Computed values

formula & space group & system & theory & remark & result \\
\hline
tetragonal Hf3Zr3TiN7 & I4mm, no. 107 & -3.6% isotropic strain within the (100) plane & GGA-PBE & - & lattice constant c 30.52 Å; density 10.22 g/cm³; mean distance to the nearest neighbour 2.154 Å; shortest distance from Zr to its first shell of neighbours 2.114 Å; longest distance from Zr to its first shell of neighbours 2.258 Å; strain normal to the (100) plane 2.635 % \\
rhombohedral MgZnHf2O6 & R3, no. 146 & - & GGA-PBEsol & doubtful & lattice constant c 14.05 Å \\